DFT results

According to PET-MAD-S 1.6 (machine-learned potential), GaAl₃SbAs₃ in Pm, #6 has a G_VRH of 36.06 GPa, a VRH-averaged elastic modulus E of 90.91 GPa, a max. Γ phonon freq. (computed cell) of 366.8 1/cm, a ΔE_mix vs. Pm GaAl₃Sb₄ and Pm GaAl₃As₄ of 28.11 meV/atom, a ν (Hill average) of 0.261 and an estimated Vickers hardness (empirical correlation) of 5.446 GPa. According to SevenNet-l3i5+D3(BJ) (machine-learned potential), Sn₅ZnO₆ in Pm, #6 has a G_VRH of 20.02 GPa, a VRH-averaged elastic modulus E of 49.98 GPa and a ν (Hill average) of 0.248.